Computed values

Task: estimate the MACE-MPA-0 (machine-learned potential) result for Sc₂Zn (space group I4/mmm).
Answer: compression modulus 51 GPa

Q: What does HSE06 give for ScPt₅As (space group P4/mmm)?
A: The compression modulus is 213 GPa.

Task: estimate the MACE-MPA-0 (machine-learned potential) result for Zn5SeTe4 (space group I-4m2).
Answer: compression modulus 47 GPa

Task: estimate the LDA result for Mg₂InN (space group R3̄m).
Answer: compression modulus 71 GPa